rhombohedral Hf1 O6 Se2 (#146) was studied in r²SCAN+rVV10, where its shear modulus equals 20.9 GPa, its Young's modulus equals 50.7 GPa, its Poisson ratio equals 0.21, its density equals 5.25 g/cm³, its hydrostatic bulk modulus equals 25.2 GPa and its universal anisotropy index equals 1.5.

Within r²SCAN shifted to the HSE06 gap, Li2ZrF6 (C2/c) is found to have a refractive index at long wavelengths of 1.54, an electronic permittivity of 2.36, a refractive index at 589 nm of 1.55, a birefringence at long wavelengths of 0.044, a birefringence at 589 nm of 0.046 and a Abbe number of 82.